First-principles data

Al6Sb5As (Cm)
functional: PET-MAD-S 1.6 (machine-learned potential)
remark: without LO-TO splitting
highest optical phonon frequency at Γ: 334 cm-1

Cr₂TiV₅ (I4/mmm), lattice fixed to that of TiV₅W₂
functional: WC
density of states within about 0.2 eV of the Fermi energy: 1.759 states/eV per atom
highest spin moment of any atom: 0.000 μB

Pb2Zn3S2Se3 (Imm2)
functional: r²SCAN
calculated bandgap: 0.34 eV

AgBi₂HgSr₂ (P3m1), ε_biax = -0.75% in the (0001) plane
functional: r²SCAN
volume: 31.5 Å³/atom

Bi₄PbS₇ (Cm)
functional: r2SCAN+rVV10
mean bond length between the Pb site and its 6 nearest neighbours: 2.935 angstrom

Ga₇Ti (Fm3̄m)
functional: PBEsol
ΔHf: -0.13 eV/atom

C₁₈H₁₀Te₂ (P2₁/c)
functional: HSE06+D3(BJ)
volume: 11.3 Å³/atom

Ag₂Pd₅Te (I4mm), ε = +2.4% along [001], all other strain components zero
functional: r²SCAN
density of states within about 0.2 eV of the Fermi energy: 0.413 states/eV per atom
elastic strain energy: 5.182 meV/atom
uniaxial stress (tension positive): 3.937 GPa